crystal  symmetry  functional  result
InGaAl2Br8  P-3m1  r²SCAN+rVV10  mean Bader basin volume V_Bader of In 33.7 Å³; mean Bader basin volume V_Bader of Ga 25.2 Å³; mean Bader basin volume V_Bader of Al 5.3 Å³; mean Bader basin volume V_Bader of Br 41.7 Å³
TlAuBr3  Cmc21  r²SCAN+rVV10  mean Bader basin volume V_Bader of Tl 32.9 Å³; mean Bader basin volume V_Bader of Au 23.7 Å³; mean Bader basin volume V_Bader of Br 33.3 Å³
Zn2Sn2As3N  C2  r²SCAN  mean Bader basin volume V_Bader of Zn 14.7 Å³; mean Bader basin volume V_Bader of Sn 21.6 Å³; mean Bader basin volume V_Bader of As 28.4 Å³; mean Bader basin volume V_Bader of N 15.6 Å³
Fr6SnBr8  R-3  r²SCAN+rVV10  mean Bader basin volume V_Bader of Fr 43.3 Å³; mean Bader basin volume V_Bader of Sn 23.7 Å³; mean Bader basin volume V_Bader of Br 43.2 Å³
La7Rh3  P63mc  r²SCAN  mean Bader basin volume V_Bader of La 29.0 Å³; mean Bader basin volume V_Bader of Rh 30.3 Å³
Gd4PdGa12  Im-3m  r²SCAN  mean Bader basin volume V_Bader of Gd 17.6 Å³; mean Bader basin volume V_Bader of Pd 20.9 Å³; mean Bader basin volume V_Bader of Ga 19.0 Å³
La2ZrPd9  P4/mmm  r²SCAN  mean Bader basin volume V_Bader of La 18.0 Å³; mean Bader basin volume V_Bader of Zr 12.7 Å³; mean Bader basin volume V_Bader of Pd 18.1 Å³
TaVNiPt  Pmmm  r²SCAN  mean Bader basin volume V_Bader of Ta 13.7 Å³; mean Bader basin volume V_Bader of V 10.1 Å³; mean Bader basin volume V_Bader of Ni 12.4 Å³; mean Bader basin volume V_Bader of Pt 19.7 Å³
BaCu2Au3  P6/mmm  r²SCAN  mean Bader basin volume V_Bader of Ba 24.9 Å³; mean Bader basin volume V_Bader of Cu 13.5 Å³; mean Bader basin volume V_Bader of Au 22.7 Å³
Sr2NiFeO6  Fm-3m  r²SCAN+U  mean Bader basin volume V_Bader of Sr 14.9 Å³; mean Bader basin volume V_Bader of Ni 7.1 Å³; mean Bader basin volume V_Bader of Fe 6.4 Å³; mean Bader basin volume V_Bader of O 11.5 Å³
TaTe2 (tantalum ditelluride)  Fmm2  r²SCAN+rVV10  mean Bader basin volume V_Bader of Ta 16.1 Å³; mean Bader basin volume V_Bader of Te 33.9 Å³
ZrZnGa  P63/mmc  r²SCAN  mean Bader basin volume V_Bader of Zr 15.6 Å³; mean Bader basin volume V_Bader of Zn 16.4 Å³; mean Bader basin volume V_Bader of Ga 19.2 Å³